DFT results

orthorhombic SnTiS2Se2 (space group Imm2), antimony replacing titanium, 1 in 6 by PBEsol => D(E) averaged from about 0.4 eV below to about 0.4 eV above E_F 0.300 states/eV per atom
MoVS3Se (space group Pm), sheet, 1 layer by HSE06+D3(BJ) (remark: doubtful) => vacuum work function 6.1 eV
hexagonal Nb3Te4 (space group P63/m) by HSE06 => D(E) averaged from about 0.4 eV below to about 0.4 eV above E_F 0.277 states/eV per atom
IrAu2Zn5 (space group C2/m), neutral Ir-on-Zn antisite (next to 4 Ir and 8 Zn), 32-atom cell, from the pure elements by HSE06 (remark: doubtful: it includes the strain energy of another functional's geometry) => formation energy E_f -0.4 eV